First-principles data

- Pt<sub>2</sub>LaSrSb<sub>2</sub> (No. 164): DFT (PBEsol) elastic stiffness constant C<sub>33</sub> 75.64 GPa, elastic stiffness constant C<sub>44</sub> 30.37 GPa, Poisson's ratio (Hill) 0.341, aggregate compressional wave velocity V<sub>P</sub> 3.517 km s⁻¹, isotropic aggregate V<sub>S</sub> 1.730 km s⁻¹, Debye temperature derived from elastic moduli 196.2 K
- NiFe<sub>2</sub>B<sub>2</sub> (No. 10): r2SCAN+rVV10 net magnetization 1.00 Bohr magnetons per atom
- Al<sub>3</sub>Cu<sub>2</sub>Ta<sub>3</sub> (No. 156): DFT (PBEsol) bulk modulus 135 GPa
- MgZn3Te3Se (Amm2): r2SCAN+rVV10 m<sub>h</sub>* (harmonic average over directions) 0.299 m_0
- AlB<sub>2</sub>N<sub>2</sub>P (No. 119), [110] axis strained uniaxially by +1.5%: sX-LDA computed band gap 1.69 eV
- CdIr<sub>2</sub>Y<sub>2</sub> (No. 71): LAK computed band gap 0.00 eV
- Cd3MgS3Se (R3m): PET-OMat-S (machine-learned potential) elastic stiffness constant C<sub>44</sub> 15.14 GPa, Poisson's ratio (Hill) 0.347, aggregate compressional wave velocity V<sub>P</sub> 4.192 km s⁻¹, isotropic aggregate V<sub>S</sub> 2.030 km s⁻¹, Debye temperature derived from elastic moduli 228.5 K
- B<sub>2</sub>BrI<sub>5</sub> (No. 6), at 2 GPa: r2SCAN+D3(BJ) softest optical mode frequency at q = 0 (negative if unstable) 38.83 cm⁻¹